First-principles data

a regular O atom near the interface of Si4O5N2 on Si(001), 0.6 Å into the Si from interface 2, total charge +1, reaction: H in a bond of the channel → H on the interface's O by r²SCAN + transition-state theory with a kT/h prefactor (remark: one path at one site in one model; an end point may not be fully relaxed; the reactants have a lower arrangement; not checked against measurements) → base-10 logarithm of the zero-point-corrected forward rate in s⁻¹ at 125 °C -6.1, base-10 logarithm of the zero-point-corrected forward rate in s⁻¹ at 400 °C 1.9
amorphous In-Ga oxide (In:Ga = 1:5), O atom (bonded to 1 In and 2 Ga; 2.87 Å from the defect) at an O vacancy (charge 0; the missing O was bonded to 3 Ga; nearest metals Ga at 1.4 Å, Ga at 1.7 Å, Ga at 2.8 Å, Ga at 3.1 Å and Ga at 3.3 Å) by LAK on r²SCAN geometries (remark: such values missed their lab check; a learned potential made the glass; includes a lasting rearrangement of the glass) → electric quadrupole coupling constant C_Q of the O-17 nucleus 5.71 MHz